When monoclinic ordered Rb0.25K0.75S (C2) is calculated with r²SCAN+rVV10, the decomposition energy ΔEd (compound minus competing phases) is 24 meV atom⁻¹.

We ran r²SCAN+rVV10 on monoclinic ZrSeS (C2/m) and found that its decomposition energy ΔEd (compound minus competing phases) is 68 meV atom⁻¹.

We ran r²SCAN+rVV10 on triclinic RhSbF8 (P-1) and found that its decomposition energy ΔEd (compound minus competing phases) is 17 meV atom⁻¹.

We ran r²SCAN on Cu8Sn2S9 (P1) and found that its decomposition energy ΔEd (compound minus competing phases) is 28 meV atom⁻¹.

We ran r²SCAN on rhombohedral TiV2Ru5Ge2 (R-3m) and found that its decomposition energy ΔEd (compound minus competing phases) is 9 meV atom⁻¹ and its electronic DOS g(EF) is 0.47 per eV per atom.

We ran r²SCAN on hexagonal Hf5Ge3Si (P63/mcm) and found that its decomposition energy ΔEd (compound minus competing phases) is 42 meV atom⁻¹ and its electronic DOS g(EF) is 0.38 per eV per atom.

When TaNb4Te3S (Cm) is calculated with r²SCAN+rVV10, the decomposition energy ΔEd (compound minus competing phases) is 74 meV atom⁻¹.

We ran r²SCAN+rVV10 on orthorhombic ThAlCN (Cmcm) and found that its decomposition energy ΔEd (compound minus competing phases) is 28 meV atom⁻¹ and its electronic DOS g(EF) is 0.07 per eV per atom.

We ran r²SCAN on monoclinic In4TiGe3O14 (P21) and found that its decomposition energy ΔEd (compound minus competing phases) is 25 meV atom⁻¹.

We ran r²SCAN on LaMgSnF (P4/nmm) and found that its decomposition energy ΔEd (compound minus competing phases) is 52 meV atom⁻¹.

When monoclinic TlAlSi3P4 (Cm) is calculated with r²SCAN+rVV10, the decomposition energy ΔEd (compound minus competing phases) is 52 meV atom⁻¹.

We ran r²SCAN+rVV10 on orthorhombic LaB2N3 (C2221) and found that its decomposition energy ΔEd (compound minus competing phases) is 28 meV atom⁻¹.

When RaBeSe2 (C2/c) is calculated with r²SCAN+rVV10, the decomposition energy ΔEd (compound minus competing phases) is 32 meV atom⁻¹.

When triclinic La2PO2 (P-1) is calculated with r²SCAN, the decomposition energy ΔEd (compound minus competing phases) is 35 meV atom⁻¹.

We ran r²SCAN on tetragonal Li2BaO2 (I4/mcm) and found that its decomposition energy ΔEd (compound minus competing phases) is 81 meV atom⁻¹.

When triclinic Sr2Ca9O11 (P-1) is calculated with r²SCAN, the decomposition energy ΔEd (compound minus competing phases) is 21 meV atom⁻¹.

We ran r²SCAN on cubic PdSbTe (P213) and found that its decomposition energy ΔEd (compound minus competing phases) is -34 meV atom⁻¹ and its electronic DOS g(EF) is 0.44 per eV per atom.

We ran r²SCAN on rhombohedral Sr3YCoO6 (R-3c) and found that its decomposition energy ΔEd (compound minus competing phases) is -25 meV atom⁻¹.

When CaSiAs2 (I-42d) is calculated with r²SCAN, the decomposition energy ΔEd (compound minus competing phases) is 73 meV atom⁻¹.

When monoclinic K6Gd4O9 (P2/m) is calculated with r²SCAN, the decomposition energy ΔEd (compound minus competing phases) is 41 meV atom⁻¹.

We ran r²SCAN on tetragonal Ba3Pd8 (P-4m2) and found that its decomposition energy ΔEd (compound minus competing phases) is 55 meV atom⁻¹ and its electronic DOS g(EF) is 0.54 per eV per atom.

When tetragonal TiSiSe (P4/nmm) is calculated with r²SCAN+rVV10, the decomposition energy ΔEd (compound minus competing phases) is -14 meV atom⁻¹ and the electronic DOS g(EF) is 0.11 per eV per atom.

We ran r²SCAN on triclinic magnesium metasilicate (P-1) and found that its decomposition energy ΔEd (compound minus competing phases) is 37 meV atom⁻¹.

When RbCdPO4 (P63) is calculated with r²SCAN+rVV10, the decomposition energy ΔEd (compound minus competing phases) is 12 meV atom⁻¹.